First-principles data

crystal, case, method, remark, ¹⁷O quadrupole coupling constant (C_Q) [MHz]
a-In–Ga–Zn–O with cation ratio In:Ga:Zn = 3:2:1, "O atom (bonded to 1 In, 1 Ga and 1 Zn; 2.68 Å from the defect) at interstitial H (charge -1; as H on metal; nearest metals In at 1.9 Å, In at 1.9 Å, Zn at 2.3 Å, In at 2.7 Å and Ga at 3.3 Å)", LAK on r2SCAN geometries, such values missed their lab check; a learned potential made the glass; usually not the lowest form at this charge, 4.86